Relaxed structures from a DFT study of an ordered monolayer of the phosphonic acid C8H19O3P (R-PO(OH)2 → RPO3H* + H*, R = octyl, H* on a surface anion) on bare monoclinic HfO2(001)

They can include metastable forms, forms that only their symmetry keeps from distorting, and reference structures, such as a clean host or a free molecule. Many lattices were held, and may come from another functional. Learned potentials proposed many of the starting structures, and made any amorphous part.

A slab (16 C, 38 H, 24 Hf, 54 O and 2 P atoms), relaxed in rev-vdW-DF2 with the first 18 atoms held:
134
Lattice="-10.179 5.1842 0 -5.0895 -5.1842 0 0 0 42" pbc="T T F"
O -11.226 -1.498 1
O -6.136 -1.498 1
O -11.226 3.686 1
O -13.978 1.035 1.263
O -8.889 1.035 1.263
O -3.799 1.035 1.263
Hf -12.462 -0.235 1.895
Hf -7.373 -0.235 1.895
Hf -2.283 -0.235 1.895
Hf -4.983 -2.785 2.099
Hf -10.072 2.399 2.099
Hf -4.983 2.399 2.099
O -8.629 -1.515 2.667
O -3.539 -1.515 2.667
O -8.629 3.67 2.667
O -6.546 -3.885 2.998
O -11.635 1.299 2.998
O -6.546 1.299 2.998
O -11.334 -1.209 3.567
O -6.236 -1.219 3.561
O -11.332 3.966 3.576
O -4.225 -3.575 4.008
O -9.327 1.618 4.022
O -4.224 1.611 4.007
Hf -7.695 -2.375 4.451
Hf -2.602 -2.384 4.471
Hf -7.698 2.808 4.458
Hf -5.421 -4.972 4.83
Hf -10.544 0.229 4.839
Hf -5.42 0.209 4.825
O -8.928 -0.979 5.245
O -3.811 -0.986 5.265
O -8.924 4.187 5.278
O -7.004 1.286 5.746
O -7.002 -3.891 5.754
O -12.117 1.291 5.769
O -11.667 -1.358 6.127
O -6.564 -1.358 6.12
O -1.459 -1.365 6.173
O -4.661 -4.233 6.697
O -9.79 0.943 6.739
O -4.656 0.937 6.693
Hf -13.188 -0.23 7.097
Hf -8.121 -0.241 7.054
Hf -2.972 -0.207 7.079
Hf -5.863 -2.809 7.469
Hf -5.887 2.349 7.456
Hf -10.936 2.397 7.571
O -9.34 -1.663 7.841
O -4.209 -1.627 7.861
O -9.299 3.545 7.929
O -7.379 -3.89 8.416
O -7.47 1.274 8.379
O -12.498 1.26 8.478
O -12.029 -1.272 8.712
O -7.032 -1.251 8.696
O -1.88 -1.201 8.792
O -5.044 -3.519 9.339
O -5.157 1.649 9.342
O -10.168 1.696 9.501
Hf -8.63 -2.336 9.724
Hf -3.483 -2.263 9.706
Hf -8.42 2.725 9.793
Hf -6.357 0.153 10.034
Hf -11.347 0.112 10.062
Hf -1.238 0.329 10.167
O -9.743 -0.916 10.514
O -4.611 -0.837 10.475
O -9.676 4.335 10.559
H -3.716 0.376 10.846
O -3.05 1.156 10.878
O -7.567 1.354 11.004
O -12.568 1.541 11.197
O -7.128 -1.614 11.291
O -12.421 -1.23 11.314
H -14.256 -0.488 11.318
O -2.092 -1.274 11.401
H -6.842 3.295 11.845
O -5.752 -3.724 11.9
H -9.915 1.978 12.332
P -12.25 2.652 12.325
P -6.462 -2.463 12.443
H -8.553 -3.367 13.109
C -10.624 2.386 13.076
O -5.439 -1.563 13.204
H -4.457 -1.938 13.252
H -10.28 -0.377 13.296
H -10.263 3.399 13.337
O -3.115 -2.5 13.403
H -12.001 0.047 13.392
C -7.716 -2.907 13.655
C -11.058 0.043 13.968
H -8.078 -1.971 14.116
H -7.419 2.909 14.09
H -1.412 0.564 14.192
H -5.716 2.431 14.179
C -10.692 1.484 14.32
H -3.822 0.057 14.639
C -7.159 -3.891 14.701
H -7.857 0.463 14.758
H -9.713 1.519 14.829
C -6.542 2.879 14.767
H -11.437 1.897 15.02
H -6.18 0.091 15.132
C -11.253 -0.877 15.173
H -6.523 -3.352 15.425
C -3.179 0.516 15.412
C -7.103 0.51 15.568
H -4.141 -2.023 15.747
H -1.826 -1.117 15.808
H -10.334 -0.901 15.788
H -12.049 -0.458 15.819
H -3.825 1.209 15.984
C -6.868 1.972 15.955
C -2.651 -0.592 16.328
H -7.698 -1.399 16.472
H -7.762 2.368 16.476
H -4.417 -4.308 16.598
C -3.726 -1.619 16.688
H -6.044 2.021 16.694
C -7.555 -0.343 16.753
H -12.451 2.018 17.118
H -4.564 -1.117 17.208
H -2.209 -0.155 17.244
H -8.506 0.028 17.172
C -3.221 -2.783 17.542
C -4.226 -3.935 17.622
H -6.808 -0.317 17.564
H -5.196 -3.547 17.989
H -12.982 -0.316 18.16
C -13.943 0.096 18.512
H -9.587 4.458 18.523
H -2.976 -2.428 18.561
H -13.797 0.43 19.552
